{"formula": "amorphous Ga-Zn-O with Ga:Zn = 1:5", "case": "Zn atom (bonded to 4 O; 3.48 Å from the defect) (the lower in coupling of 2 such) at an O vacancy with one H 2.8 Å away (charge -1; as H on metal; the missing O was bonded to 1 Ga and 2 Zn; the metals nearest to the vacant site are Zn at 1.5 Å, Ga at 1.6 Å, Zn at 1.9 Å, Zn at 3.2 Å and Zn at 3.5 Å)", "xc": "r2SCAN", "remark": "such values missed their lab check; a learned potential made the glass; metals trap two of the electrons, and in HSE06 such forms are almost never as stable as charge +1", "quadrupole coupling C_Q of ⁶⁷Zn [MHz]": 6.6, "field-gradient asymmetry η": 0.87}
{"formula": "gas-phase ion-pair formation e⁻ + TiCl2(NMe2)2 → TiCl2(NMe2)⁻ + NMe2⁺ (rearranged) + e⁻", "xc": "PBE0-D3(BJ)//ωB97X-D3(BJ)", "remark": "not checked against measurements", "thermochemical threshold energy at 0 K [eV]": 7.77}
{"formula": "the reaction Si3H8* → SiH3SiHSiH3* + H* on Ni/Si-terminated NiSi(111) precovered with 1.9 acac per nm²", "case": "1.54 nm² cell, acac: acetylacetonate", "xc": "optB88-vdW//rev-vdW-DF2", "remark": "the same calculation in rev-vdW-DF2 missed its lab check on clean surfaces' barriers", "reverse activation barrier from the separately adsorbed products [eV]": 1.12}
{"formula": "a-La₂O₃ on a-HfO₂", "case": "O atom (bonded to 3 La at 2.26 to 2.56 Å; 2.4 Å from the defect's centre; 5.3 Å into the amorphous La2O3 from the interface) at an O vacancy (charge +1; spin moment 1 μB; 3.5 Å into the amorphous La2O3 from the interface) in a stack", "xc": "HSE06 ΔSCF", "remark": "atoms' shifts narrowly missed their lab check; one small model of the interface; the mean of any spin-split line", "core-level O 1s binding-energy shift (relative to the mean line inside the amorphous La2O3 without the defect) [eV]": -0.26}
{"formula": "clean (001) surface of monoclinic ZrO₂", "case": "ordered monolayer of the phosphonic acid C8H19O3P (R-PO(OH)2 → RPO3H* + H*, R = octyl, H* on a surface anion), grafting density 3.73 molecules/nm², 1 per simulation cell", "xc": "rev-vdW-DF2", "number of gauche bonds in the tails [per cell]": 0, "mean number of bonds to the surface [per molecule]": 3, "mean bond length from the molecule's O to the surface's Zr [Å]": 2.27}
{"formula": "monoclinic HfO2", "sg": "P21/c", "case": "Al on Hf's site next to W on Hf's site, charge -2, spin 3/2, about C1 symmetry, nucleus: Hf with 7 O at 2.03 to 2.27 Å, 3.12 Å from the atom with the most spin", "xc": "PBEsol on HSE06 geometries", "remark": "hardly checked against measurements for such a metal; the isotropic part lacks core polarization", "isotropic ¹⁷⁷Hf hyperfine coupling a [MHz]": 8.73, "axial ¹⁷⁷Hf hyperfine coupling b (A∥ = a + 2b) [MHz]": 0.24}
{"formula": "a Si dangling bond (backed by two O and one Si) near the interface of SiO2 on Si(001) (model 2)", "case": "0.9 Å into the amorphous SiO2 from interface 1, total charge 0, reaction: Si-H + H2S → Si-SH + H2", "xc": "HISS + transition-state theory with a kT/h prefactor", "remark": "one path at one site in one model; not checked against measurements", "log10 of the zero-point-corrected forward rate per second (at 125 °C)": -10.6, "log10 of the zero-point-corrected forward rate per second (at 400 °C)": -0.7, "log10 of the zero-point-corrected reverse rate per second (at 125 °C)": -5.6, "log10 of the zero-point-corrected reverse rate per second (at 400 °C)": 2.2}
{"formula": "isolated Ti(ads) at step B (triangular microfacet) of Al(111)", "xc": "transition-state theory on PBEsol with r²SCAN+rVV10's prefactor", "remark": "the same calculation in r2SCAN+rVV10 missed its lab check on barriers; the adatom is metastable, as it's lower once it enters or rearranges the surface; functionals disagree on its spin; the prefactor is assumed, and may be tenfold off", "rate per path of hopping along the step's foot (25 °C) [s⁻¹]": 2.1e+09, "rate per path of hopping along the step's foot (100 °C) [s⁻¹]": 9.1e+09, "rate per path of hopping along the step's foot (250 °C) [s⁻¹]": 4.7e+10, "rate per path of hopping along the step's foot (400 °C) [s⁻¹]": 1.2e+11}
{"formula": "amorphous LaAlO3", "case": "one Kr atom, at one cell's lowest site, centred 2.52 Å from the nearest atom of the undisturbed glass, closest contact Kr to O 2.76 Å", "xc": "r²SCAN+rVV10", "remark": "not checked against measurements; a learned potential made the glass", "solution energy (from the free gas, negative if bound) [eV]": 1.26, "zero-point correction to the solution energy [eV]": 0.02}
{"formula": "Hf on W's site in amorphous W39Si23N38", "case": "mean over sites", "xc": "r2SCAN", "remark": "a learned potential made the glass", "Bader charge of Hf [e]": 1.74, "Bader volume of Hf [Å³]": 12.5, "magnetic moment of Hf [μB]": 0, "distance from Hf to its nearest atom [Å]": 2.13}
{"formula": "reaction of In(OH)₂Cl with H₂O to form In(OH)₃ and HCl in the gas phase", "xc": "ωB97X-D3(BJ)", "In-O distance (new bond in the first product) [Å]": 1.97, "In-O Mayer bond order (new bond in the first product)": 1.04, "Hirshfeld charge on the In in the first product [e]": 0.83, "H-Cl distance (new bond in the second product) [Å]": 1.28, "H-Cl Mayer bond order (new bond in the second product)": 0.99}
{"formula": "O vacancy in the near-interface region of amorphous Al₂O₃ on a single MoS₂ layer", "case": "distance to interface 2 = 3.8 Å, in a-Al₂O₃, Al coordination number 3", "xc": "HSE06+D3(BJ)", "remark": "one site in one model", "net spin moment (charge state 0) [μB]": 0.00, "shortest distance across the vacancy, Al-Al (charge state 0) [Å]": 2.67}
{"formula": "adsorbed ScI on Sc–Si-terminated ScSi(010) (lattice constants ordered c < a < b)", "xc": "rev-vdW-DF2", "shortest bond from adsorbate Sc to surface Si [Å]": 2.58, "shortest bond from adsorbate Sc to surface Sc [Å]": 3.29, "shortest bond from adsorbate I to surface Sc [Å]": 2.96, "Sc-I bond length within the adsorbate [Å]": 2.84}
{"formula": "the reaction MoO2Cl2* → MoOCl2* + O* on Si-terminated tetragonal MoSi2(112) precovered with 4.0 N(CH3)2 per nm²", "case": "1.24 nm² cell", "xc": "rev-vdW-DF2", "remark": "this method missed its lab check on clean surfaces' barriers; the surface itself rearranges", "energy of the transition state less that on the clean surface, both relative to the gas [eV]": 0.19}
{"formula": "bulk InP (F-43m) in which 3.12% of the indium sites are occupied by calcium (impurity density 6.1×10²⁰ cm⁻³)", "case": "periodic impurity array (q = 0), undoped r2SCAN+rVV10 latt. params., w/o SOC", "xc": "LAK on r²SCAN geometries", "remark": "not checked against measurements", "dopant scattering potential for holes (rms matrix element times cell volume, between states 0.53 Å⁻¹ apart and 0.23 eV from the band edge) [eV Å³]": 49}
{"formula": "amorphous Ga-Zn-O with Ga:Zn = 1:1", "case": "O atom (neighbours Zn at 1.90 Å (which has 5 O), Zn at 1.94 Å (4 O), Zn at 1.95 Å (4 O)), non-defective cell, melt-quench realization 5, spectrum broadened by 1 eV, photon energies calibrated using the experimental ZnO peak", "xc": "r²SCAN with half a core hole", "remark": "such values missed their lab check; a learned potential made the glass", "onset of the O K-edge absorption (where the cross-section reaches 0.25 Mb) [eV]": 531.51, "centroid of the O K-edge absorption (over 528 to 548 eV) [eV]": 538.59, "peak energy of the O K-edge absorption (1st of 3 peaks) [eV]": 535.0, "peak energy of the O K-edge absorption (2nd of 3 peaks) [eV]": 540.0, "peak energy of the O K-edge absorption (3rd of 3 peaks) [eV]": 546.4}